## SiBCP (space group #156)
r2SCAN results
G-modulus: 172 GPa
Young's modulus: 397 GPa

## ZnBe4Se4S (space group #4)
r2SCAN+rVV10 results
G-modulus: 52 GPa
Young's modulus: 128 GPa

## Mg24CrV5O30 (space group P-1)
r2SCAN+U results
G-modulus: 97 GPa
Young's modulus: 244 GPa

## La2Y5Hf6N15 (space group #12)
r2SCAN results
G-modulus: 105 GPa
Young's modulus: 264 GPa